Within PBE+U, CrTa2O7 [Cm] is found to have a magnetization M of 0.20 μB per atom.
VPtSe2Te2 [P2/m] was studied in r2SCAN+rVV10, where its near-Fermi-level density of states (DOS, window half-width ≈ 0.2 eV) equals 0.487 states/eV per atom, its spin polarization near EF equals 29.97 % and its maximum local spin moment equals 1.763 Bohr magnetons.
Cs6NiCdO2 [P-6m2] ((10-10)-plane biaxial strain: -1%) was studied in MACE-MPA-0 (machine-learned potential), where its E(ε) − E(0) equals 0.306 meV atom⁻¹ and its average in-plane stress (tensile positive) equals -0.099 GPa.
WC-type tantalum nitride (+2.4% uniaxial strain parallel to [0001]) was studied in DFT-PBE, where its softest optical mode frequency at q = 0 (negative if unstable) equals 488.6 cm⁻¹.
Mg6WSO12 [R-3] was studied in DFT-PBEsol, where its ρ equals 4.533 g/cm³, its mean distance to the closest neighbouring atom equals 1.861 Å, its cell parameter a equals 8.433 Å, its unit cell dimension c equals 9.881 Å and its average distance from the S site to its 6 nearest neighbors equals 1.698 Å.
wurtzite SiGe [P63mc] was studied in DFT-PBEsol, where its softest optical mode frequency at q = 0 (negative if unstable) equals 66.12 cm⁻¹.
Within DFT-PBEsol, ScGaN2 [P4/mmm] is found to have an energy relative to the Fd-3m ordering of 53.15 meV atom⁻¹.
Within DFT (r2SCAN), rock-salt AlP [Fm-3m] is found to have a near-Fermi-level density of states (DOS, window half-width ≈ 0.2 eV) of 0.281 states/eV per atom, an average vF of 6.437 10⁵ m/s, a G_Hill of 55.68 GPa, an isotropic Young's modulus in the Voigt–Reuss–Hill (VRH) scheme of 143.0 GPa, an energy relative to zinc blende of 372.5 meV atom⁻¹ and a polycrystalline Poisson's ratio ν (Hill average) of 0.284.
Within PET-OMAD-S (machine-learned potential), TiGa8 [I4/mmm] is found to have a softest optical mode frequency at q = 0 (negative if unstable) of -40.97 cm⁻¹.
Within DFT (r2SCAN), a sheet of WSSe (+1% uniaxial strain along a shortest lattice vector) (remark: doubtful) is found to have a reciprocal of the direction-averaged inverse hole effective mass of 0.400 m_0.
Ni4GeSi3 [R3] (+1.5% biaxial strain in the (10-10) plane) was studied in r2SCAN+rVV10, where its near-Fermi-level density of states (DOS, window half-width ≈ 0.2 eV) equals 0.344 states/eV per atom.
Al4PAs3 [Pmm2] was studied in DFT-PBEsol, where its softest optical mode frequency at q = 0 (negative if unstable) equals 84.38 cm⁻¹.